| Formula | Symmetry | Theory | Remark | Result |
|---|---|---|---|---|
| C10H17NO5S | C2 | DFT-HSE06 | - | calculated minimum direct band gap 5.21 eV; calculated Eg (with SOC) 5.21 eV |
| Ba2PuTaO6 | C2/m | DFT-HSE06 | - | calculated minimum direct band gap 2.59 eV |
| CsRb2PaO4 | C2/m | DFT-HSE06 | - | calculated minimum direct band gap 4.28 eV; calculated Eg (with SOC) 4.09 eV; calculated direct gap Eg,dir with spin-orbit coupling included 4.14 eV |
| BaYNiSe3 | Cmcm | DFT-HSE06 | - | calculated minimum direct band gap 1.24 eV |
| CaNiOs2O8 | Cmmm | DFT-HSE06 | - | calculated minimum direct band gap 1.03 eV |
| RbLaNb2O7 | Imma | DFT-r2SCAN | - | calculated minimum direct band gap 2.46 eV |
| CsC3N3Se3 | C2/c | r2SCAN+rVV10 | - | calculated minimum direct band gap 1.73 eV |
| praseodymium zirconate | Fd-3m | GW (G₀W₀@r2SCAN) | 4f levels left out | calculated minimum direct band gap 5.81 eV; Z(VBM) 0.77; spectral weight of the quasiparticle peak at the CBM 0.82 |
| NbMoO4 | Cmmm | GW (G₀W₀@HSE06) | - | calculated minimum direct band gap 1.25 eV; calculated Eg (with SOC) 1.05 eV; Z(VBM) 0.75; spectral weight of the quasiparticle peak at the CBM 0.77 |
| RhSbO4 | Pnc2 | DFT-r2SCAN | - | calculated minimum direct band gap 1.24 eV; calculated Eg (with SOC) 1.01 eV |
| Sr3IrO6 | R-3 | DFT-HSE06 | - | calculated minimum direct band gap 2.24 eV |
| Sr2CoWO6 | P-1 | DFT-HSE06 | - | calculated minimum direct band gap 3.41 eV; calculated Eg (with SOC) 3.17 eV |